{"formula": "PuNbO6", "sg": "R-3", "xc": "r²SCAN+U", "mean Bader basin volume (Pu) [Å³]": 13.1, "mean Bader basin volume (Nb) [Å³]": 9.0, "mean Bader basin volume (O) [Å³]": 15.2}
{"formula": "C14H10Cl2N2", "sg": "P21/c", "xc": "r²SCAN+rVV10", "mean Bader basin volume (C) [Å³]": 10.2, "mean Bader basin volume (H) [Å³]": 6.3, "mean Bader basin volume (N) [Å³]": 15.0, "mean Bader basin volume (Cl) [Å³]": 30.2}
{"formula": "FrRbTl2Cl8", "sg": "I-4", "xc": "r²SCAN+rVV10", "mean Bader basin volume (Fr) [Å³]": 41.0, "mean Bader basin volume (Rb) [Å³]": 28.1, "mean Bader basin volume (Tl) [Å³]": 20.9, "mean Bader basin volume (Cl) [Å³]": 34.7}
{"formula": "Sr2RhPtGa4", "sg": "Amm2", "xc": "r²SCAN", "mean Bader basin volume (Sr) [Å³]": 19.7, "mean Bader basin volume (Rh) [Å³]": 23.2, "mean Bader basin volume (Pt) [Å³]": 26.4, "mean Bader basin volume (Ga) [Å³]": 20.8}
{"formula": "SrHf4Te8", "sg": "C2/m", "xc": "r²SCAN+rVV10", "mean Bader basin volume (Sr) [Å³]": 20.8, "mean Bader basin volume (Hf) [Å³]": 15.2, "mean Bader basin volume (Te) [Å³]": 43.9}
{"formula": "Mg2CoN2", "sg": "C2/m", "xc": "r²SCAN", "mean Bader basin volume (Mg) [Å³]": 5.3, "mean Bader basin volume (Co) [Å³]": 15.9, "mean Bader basin volume (N) [Å³]": 16.2}
{"formula": "Ti2TaRh5", "sg": "Pbam", "xc": "r²SCAN", "mean Bader basin volume (Ti) [Å³]": 9.2, "mean Bader basin volume (Ta) [Å³]": 12.4, "mean Bader basin volume (Rh) [Å³]": 17.5}
{"formula": "Fr2Sn(NH2)6", "sg": "P-3", "xc": "r²SCAN", "mean Bader basin volume (Fr) [Å³]": 40.7, "mean Bader basin volume (Sn) [Å³]": 11.4, "mean Bader basin volume (N) [Å³]": 17.8, "mean Bader basin volume (H) [Å³]": 4.5}
{"formula": "Fe5Pd5Pt2", "sg": "C2/m", "xc": "r²SCAN", "mean Bader basin volume (Fe) [Å³]": 10.7, "mean Bader basin volume (Pd) [Å³]": 15.9, "mean Bader basin volume (Pt) [Å³]": 18.4}
{"formula": "Y2NiIr", "sg": "P21/m", "xc": "r²SCAN", "mean Bader basin volume (Y) [Å³]": 15.9, "mean Bader basin volume (Ni) [Å³]": 21.5, "mean Bader basin volume (Ir) [Å³]": 29.9}
{"formula": "GdYbCd2", "sg": "Fm-3m", "xc": "r²SCAN", "mean Bader basin volume (Gd) [Å³]": 21.8, "mean Bader basin volume (Yb) [Å³]": 18.9, "mean Bader basin volume (Cd) [Å³]": 32.6}
{"formula": "Fr2KLuCl6", "sg": "Fm-3m", "xc": "r²SCAN+rVV10", "mean Bader basin volume (Fr) [Å³]": 45.4, "mean Bader basin volume (K) [Å³]": 18.9, "mean Bader basin volume (Lu) [Å³]": 12.9, "mean Bader basin volume (Cl) [Å³]": 35.0}